Simulation summary

* TmLuOs in Pnma: r2SCAN (remark: 4f levels left out) computed band gap 0.00 eV
* ScMoO₄ (scandium molybdenum oxide) in P-1: DD-r²SCANH with spin-orbit coupling excess of the least direct gap over the band gap by DD-r2SCANH 0.01 eV
* Rb₄BiSc(IO₃)₁₀ in C2: r2SCAN net moment 0.00 μB/atom
* Mn₃Al₂Ge (manganese aluminum germanide) in Cmmm: r2SCAN gain of a non-collinear order over the lowest collinear one 36.5 meV per magnetic atom, gain of a non-collinear order with the crystal held 32.7 meV per magnetic atom, gain of a non-coplanar order over the lowest flat or collinear one 14.1 meV per magnetic atom, gain of the lowest order found, collinear or not, over the try's own 36.5 meV per magnetic atom, angle between the nearest spins that lie on no one line 100 °, net moment per magnetic atom with spins free to turn 0.00 μB
* LaCCl in C2/m: r²SCAN+rVV10 volume 23.1 Å³/atom
* TcIn₃₂As₇P₂₄ in P1: r²SCAN+rVV10 computed band gap 0.93 eV
* cadmium carbodiimide in R-3m, start: r²SCAN: GW (G0W0@r²SCAN) computed band gap 4.22 eV
* Cu2ZrSe3 in C2/m: r2SCAN binding energy of a hydrogen-like donor 72.3 meV, orbital radius of a hydrogen-like donor 6.7 Å, static permittivity that screens a point charge 15.1
* Rb₂GeTe₃O₁₂ in R-3m: HSE06 computed band gap 2.58 eV
* BaPdGa intermetallic in P2₁3: r2SCAN energy of formation -0.70 eV/atom
* Sc₆Rh₂In intermetallic in Immm, (110) facet: r2SCAN work function 3.75 eV
* Tb₂TeS in R3m: r2SCAN (remark: 4f moments left out) net moment 0.00 μB/atom
* Mg₂Hg₂CdSe₅ (magnesium mercury cadmium selenide) in I-4m2, (101) facet: r²SCAN+rVV10 surface energy 0.52 J/m2
* CaTi₃Bi₄ intermetallic in Fmmm, (001) facet: RPBE adsorption energy of CO by RPBE -0.304 eV
* Mn₂Ru₃Ga₄ intermetallic in P-3m1, (10-13) facet: r2SCAN surface energy 1.38 J/m2
* rhombohedral lanthanum aluminum oxide, interstitial Ag atom (Agᵢ): r²SCAN, against HSE06's band edges defect's donor level, below the conduction-band bottom 0.20 eV, defect's deepest level, from the nearer band edge 1.81 eV